DFT results

r2SCAN ΔSCF on r2SCAN+rVV10 geometries gives a surface Ga atom (bonded to 3 O, and to Cl of the adsorbate; 0.1 Å above the adsorbate-free surface's top heavy atom; Ga-O 1.77 to 1.91 Å, Ga-adsorbate Cl 2.31 Å; one of 2 alike) beside reacted HfCl4 (split into Cl3Hf (on Ga and O) and Cl (on Ga)) on bare (010) β-Ga2O3 (surface concentration Γ = 0.73 nm⁻²) (remark: its lab check passed, but had no case like this; the surface is metastable, as it has a lower form; other products may be lower) a binding energy offset of the gallium 2p3/2 photoemission peak from the substrate's own peak of 0.14 eV, a ΔBE_initial(Ga 2p3/2) vs. substrate peak of 0.22 eV and a final-state relaxation term in BE(Ga 2p3/2) − BE(substrate Ga 2p3/2) of -0.08 eV. HSE06 ΔSCF on r2SCAN+rVV10 geometries predicts that a Ga atom (in C2H6Ga; bonded to 2 C, and to C of the surface) of reacted GaMe3 (split into C2H6Ga (on C) and CH3 (on Si)) on bare 4H-SiC(11-20) (coverage 0.93 per nm²) (remark: not checked against measurements; other products may be lower) has a Ga 2p3/2 binding energy shift relative to Ga bonded to 3 C in gas-phase trimethylgallium of -0.47 eV. PBEsol ΔSCF on r2SCAN+rVV10 geometries predicts that a surface Ga atom (bonded to 3 N, and to Cl of the adsorbate; level with the adsorbate-free surface's top heavy atom) beside reacted HCl (split into Cl (on Ga) and H (on N)) on bare GaN(10-10) (coverage 1.01 per nm²) (remark: its lab check passed, but had no case like this; other products may be lower) has a binding energy offset of the gallium 2p3/2 photoemission peak from the substrate's own peak of 0.54 eV. HSE06 ΔSCF on r2SCAN+rVV10 geometries gives a surface Ga atom (bonded to 3 As, and to Cl of the adsorbate; 0.4 Å below the adsorbate-free surface's top heavy atom) beside reacted Si2Cl6 (split into Cl5Si2 (on As) and Cl (on Ga)) on clean In0.5Ga0.5As(110) surface (surface concentration Γ = 0.69 nm⁻²) (remark: its lab check passed, but had no case like this; the alloy is an ordered stand-in; other products may be lower) a binding energy offset of the gallium 2p3/2 photoemission peak from the substrate's own peak of 0.13 eV.